Computed values

SrSnO2 in Pmmn | r2SCAN+rVV10 | hydrostatic pressure coefficient of the energy gap: -11.1 meV/GPa | theoretical band gap volume deformation potential: 0.36 eV | theoretical V(∂E_g^dir/∂V): 0.25 eV | B: 32.8 GPa
RbAg₂SnCl₈ in P-1, No. 2 | r2SCAN+rVV10 | E_f: -1.12 eV per atom